Simulation summary

Task: estimate the r2SCAN+U result for CoKB4O6F3 (P2_1/c, #14).
Answer: electron DOS effective mass 18 mₑ, effective density of states for electrons at T = 300 K 1.9e+21 per cm³, energy separation to the next conduction band of the same spin 0.00 eV, energy of the opposite-spin conduction band minimum above the CBM 2.06 eV, density of states effective mass of holes 21 mₑ and N_v at 300 K 2.4e+21 per cm³

Q: What does r2SCAN give for Ir2Ni2W3 (Cmmm, #65)?
A: The color coordinate L* is 83, the CIE 1976 a* coordinate is 0.00, the b* (CIELAB color) is 0.00 and the C* (CIELAB color) is 1.